Calculated properties

Formula; Symmetry; Case; Functional; Remark; Result
amorphous indium gallium zinc oxide with an atomic ratio of In:Ga:Zn = 4:1:1; -; "Zn atom (bonded to 5 O; to 6 O without the defect; 2.55 Å from the defect) at an O vacancy with one H 3.7 Å away (charge -1; as H on metal; the missing O was bonded to 4 In; the metals nearest to the vacant site are Ga at 1.7 Å, In at 1.7 Å, In at 1.8 Å, In at 3.2 Å and Zn at 3.6 Å)"; DFT (r2SCAN); "not checked against measurements; a learned potential made the glass; it may ionize in a larger cell; metals trap two of the electrons, and in HSE06 such forms are almost never as stable as charge +1; without the cell's charged background, about 0.2 eV higher per unit of positive charge; with the core hole its sign may differ"; "initial-state Zn 1s binding-energy shift (relative to its element's mean in the defect-free film) -0.34 eV; initial-state Zn 1s binding-energy shift (relative to the same atom without the defect) -0.06 eV"
Ir-site Si in amorphous Ir45Ta55; -; mean over sites; DFT (r2SCAN); "not checked against measurements; a learned potential made the glass; only 1 site gave a value; sites were chosen for an easy hop of the host's atom"; "binding energy to a neighbouring Ir vacancy (positive if they attract) 0.13 eV; barrier to hop into a neighbouring Ir vacancy 1.05 eV"
cubic Y2O3; Ia-3; Ge on Y's site next to N on O's site, charge +3, C1 symmetry, local vibrational mode: the highest of 2, mainly a stretch of O-N; DFT (r2SCAN); -; "share of the mode's kinetic energy (on the defect's N) 0.52; share of the mode's kinetic energy (on an O 1.37 Å from the defect's N) 0.48; angle of the motion from a ⟨111⟩ direction (for the defect's N) 13 degrees"
β-gallium(III) oxide; -; In–Ca defect pair (In_{Ga}–Ca_{Ga}), charge +1, spin 1, on the Ga site with 6 O at a mean 2.00 Å and the Ga site with 6 O at a mean 2.00 Å, about C1 symmetry, nucleus: Ga with 4 O at 1.80 to 1.90 Å, 3.88 Å from the atom with the most spin; r2SCAN on HSE06 geometries; "the isotropic part lacks core polarization; in a test radical the isotropic part was over 25% off the all-electron value"; "isotropic ⁶⁹Ga hyperfine coupling a -39.2 MHz; axial ⁶⁹Ga hyperfine coupling b (A∥ = a + 2b) 0.81 MHz"
amorphous In-Ga-Zn oxide (In:Ga:Zn = 10:1:1); -; "O atom (bonded to 3 In and 1 Zn; 2.59 Å from the defect) at an O vacancy (charge 0; the missing O was bonded to 4 In; nearest metals In at 1.5 Å, In at 1.9 Å, In at 2.4 Å, In at 2.6 Å and In at 3.7 Å)"; DFT (r2SCAN); "such values missed their lab check; a learned potential made the glass; includes a lasting rearrangement of the glass"; "quadrupole coupling C_Q of ¹⁷O -2.73 MHz; field-gradient asymmetry η 0.82"
amorphous HfO2 surface at a coverage of 6.7 F atoms per nm²; -; "surface Hf atom (bonded to 5 O and F, and to Cl of the adsorbate; 3.4 Å below the adsorbate-free surface's top heavy atom) beside reacted Si2Cl6 (split into Cl5FSi2 (with F from the slab, on Hf) and Cl (on Hf)), coverage 0.84 per nm²"; r2SCAN on r2SCAN+rVV10 geometries; "one small patch, and a learned potential made the glass; the surface is metastable, as it has a lower form; other products may be lower"; "Bader charge of Hf (ground state) 2.62 e; Bader charge of Hf (with the core hole, counting its charge) 2.76 e"
near-interface O interstitial in the m-HfO2(001)/a-SiO2 stack; -; 0.3 Å into the monoclinic HfO2 from interface 2, bonded to 2 O at charge +2, bonded to 2 Hf + 1 Si at charge -2; hybrid DFT (HSE06); "one site in one model; this method missed its lab check"; "transition level above valence band of monoclinic HfO2 (0/-2) 2.51 eV; transition level below conduction band of monoclinic HfO2 (0/-2) 3.17 eV; transition level above valence band of amorphous SiO2 (0/-2) 3.12 eV; transition level below conduction band of amorphous SiO2 (0/-2) 4.35 eV"
bare Pt(111); -; "surface Pt atom (bonded to 9 Pt, and to Ga of the adsorbate; level with the adsorbate-free surface's top heavy atom; one of 3 alike) beside reacted GaEt3 (split into C2H5Ga (on Pt) and 2 × C2H5 (on Pt)), coverage 0.94 per nm²"; RPBE ΔSCF on r2SCAN+rVV10 geometries; "its lab check passed, but had no case like this; other products may be lower"; "core-level Pt 4f7/2 binding energy (from the Fermi level, calibrated to one measured line) 71.02 eV; core-level Pt 4f7/2 binding-energy shift (relative to the substrate's own line) -0.04 eV"
gaseous GaCl3(py); -; name: trichloro(pyridine)gallium; binary-encounter-Bethe (BEB) theory on G0W0 levels//ωB97X-D3(BJ); not checked against measurements; "electron-impact ionization rate coefficient (Maxwellian electrons, kT = 2 eV) 5.3e-16 m³/s; electron-impact ionization rate coefficient (Maxwellian electrons, kT = 3 eV) 4.8e-15 m³/s; electron-impact ionization rate coefficient (Maxwellian electrons, kT = 5 eV) 3.3e-14 m³/s; electron-impact ionization rate coefficient (Maxwellian electrons, kT = 10 eV) 1.8e-13 m³/s"
bilayer of H-MoSeTe (Se-Mo-Te from the bottom) midway between AbA BcB and AbA CaC stacking; -; sites lettered from the bottom, anions in capitals; HSE06-D3(BJ) on r2SCAN+rVV10 geometries; not checked against measurements; electrostatic potential step (vacuum above minus below) 1513.8 mV
amorphous indium gallium zinc oxide with an atomic ratio of In:Ga:Zn = 2:3:1; -; Ga atom (bonded to 5 O at 1.88 to 1.99 Å), defect-free, quenched sample 5; HSE06 on r2SCAN geometries; "such values missed their lab check; a learned potential made the glass"; quadrupole coupling C_Q of ⁷¹Ga 20.0 MHz
zinc-blende ZnS; -; H–vacancy defect pair (H_{i}–V_{S}), charge -1, C2v symmetry, local vibrational mode: the 3rd highest of 3, a bend or wag of H across its bonds to Zn and Zn; DFT (r2SCAN); the cell may be too small; "isotope shift of the harmonic wavenumber (D in place of the defect's H) -162.4 cm-1; harmonic H/D wavenumber ratio (D in place of the defect's H) 1.369"